DFT results

A substitutional germanium impurity at the tantalum site (13-fold site) in tetragonal SeTa2 in P4/nmm (25% Ge substitution) was studied in optB88-vdW, where its N(E) within ~0.4 eV of E_F equals 0.532 states/eV per atom.
tetragonal Ag4Se5Te in I4/m was studied in r2SCAN, where its N(E) within ~0.4 eV of E_F equals 0.465 states/eV per atom.
Within HSE06, a neutral Se vacancy (next to 1 Ca and 5 La) in CaLa3Se4 in Cmmm (32-atom cell) is found to have a N(E) within ~0.4 eV of E_F of 0.408 states/eV per atom.
Within PBEsol, a substitutional bismuth impurity at the niobium site (12-fold site) in tetragonal Nb5Te4 in I4/m (1 of 15 replaced) is found to have a N(E) within ~0.4 eV of E_F of 0.688 states/eV per atom.
Within HSE06, a substitutional phosphorus impurity at the nitrogen site in epsilon-trinickel nitride (16.7% P substitution) is found to have a N(E) within ~0.4 eV of E_F of 0.378 states/eV per atom.
A substitutional nickel impurity at the rhodium site in tetragonal BaP2Rh2 in I4/mmm (1 of 10 replaced) was studied in PBEsol, where its N(E) within ~0.4 eV of E_F equals 0.661 states/eV per atom.
Within LDA, orthorhombic Al2CaZn2 in Cmme is found to have a N(E) within ~0.4 eV of E_F of 0.346 states/eV per atom.
A substitutional gold impurity at the platinum site in tetragonal Nb2PtSi2 in P4/mbm (1 of 6 replaced) was studied in HSEsol, where its N(E) within ~0.4 eV of E_F equals 0.431 states/eV per atom.
Within rev-vdW-DF2, a neutral barium self-interstitial in tetragonal BaGa2Pt2 in I4/mmm (25-atom supercell) is found to have a N(E) within ~0.4 eV of E_F of 0.443 states/eV per atom.
Within PBEsol, a substitutional gallium impurity at the silicon site (next to 10 Ni) in monoclinic CoGe2Ni7Si2 in Pm (1 of 4 replaced) is found to have a N(E) within ~0.4 eV of E_F of 0.491 states/eV per atom.
A substitutional lanthanum impurity at the zirconium site in tetragonal zirconium monosulfide in P4/nmm (1 of 16 replaced) was studied in r2SCAN, where its N(E) within ~0.4 eV of E_F equals 0.560 states/eV per atom.
Within r2SCAN+SOC, trigonal C4HfSi2W in P3m1 is found to have a N(E) within ~0.4 eV of E_F of 0.331 states/eV per atom.